{"formula": "La3BeCrS7", "sg": "P63", "xc": "DFT (r2SCAN)", "formation energy [eV per atom]": -1.98}
{"formula": "TlCu₂Te₂", "sg": "I4/mmm", "xc": "DFT (r2SCAN)", "magnetic moment [μB per atom]": 0.00}
{"formula": "NaScSn", "sg": "Pnma", "xc": "DFT (PBE)", "magnetic moment [μB per atom]": 0.00}
{"formula": "BiZnO₂Br", "sg": "P4mm", "xc": "hybrid DFT (HSE06)", "calculated electronic band gap [eV]": 3.25}
{"formula": "U₅P₂S₃", "sg": "R3̄m", "xc": "DFT (r2SCAN)", "cell volume per atom [Å3/atom]": 22.2}
{"formula": "TlLuF₄", "sg": "P3₁21", "xc": "hybrid DFT (HSE06)", "formation energy [eV per atom]": -3.42}
{"formula": "AgBiSBr2", "sg": "Cmcm", "xc": "r²SCAN+rVV10", "cell volume per atom [Å3/atom]": 25.8}
{"formula": "Mg₁₀O₁₀S", "sg": "P2", "xc": "r²SCAN+rVV10", "crystal density [g/cm3]": 3.42, "decomposition energy ΔE_d (compound minus competing phases) [meV atom⁻¹]": 37, "E_coh [eV per atom]": 5.21}
{"formula": "Na₂LiTaO₄", "sg": "C2/c", "xc": "DFT (PBE)", "cell volume per atom [Å3/atom]": 11.4}
{"formula": "NiMnCl₆", "sg": "R3̄", "xc": "r²SCAN+rVV10", "calculated smallest direct gap [eV]": 0.98}
{"formula": "Pt₅RhO₈", "sg": "P4̄m2", "xc": "DFT (PBEsol)", "crystal density [g/cm3]": 11.66, "DOS at the Fermi level [per eV per atom]": 0.71}
{"formula": "CsFeCr₄Se₈", "sg": "C2/m", "xc": "DFT (r2SCAN)", "cell volume per atom [Å3/atom]": 22.4}